DFT results

- orthorhombic Mo3Fe3Ge2 in Pmmm, #47, -3% uniaxial strain parallel to [100]: PBE distance from Mo to its farthest first-shell neighbor 2.958 Å, mean transverse normal strain 1.286 %
- WMo4As3P2 in Cm, -1% biaxial strain in the (010) plane: PBE distance from Mo to its farthest first-shell neighbor 2.567 Å, (010) out-of-plane strain 0.921 %
- monoclinic ordered CdW0.5Mo0.5O4 in P2, #3, +2.4% uniaxial strain parallel to [001]: PBEsol distance from Mo to its farthest first-shell neighbor 1.919 Å, mean transverse normal strain -0.865 %
- α-MoO3 in Pnma, +1% uniaxial strain along [100]: rev-vdW-DF2 distance from Mo to its farthest first-shell neighbor 1.946 Å, mean transverse normal strain -0.085 %